First-principles data

Within r2SCAN, a monoclinic Cd$_2$Sn$_2$As$_3$P(110) slab in C2, #5 is found to have a surface energy of 0.69 J m-2. monoclinic Ag$_2$CdSnTe$_3$S in Cm, #8 was studied in r2SCAN+rVV10 with independent particles and HSE06's gap, where absorption reaches 1 per μm, where its absorption onset (α = 1 μm⁻¹) equals 0.72 eV.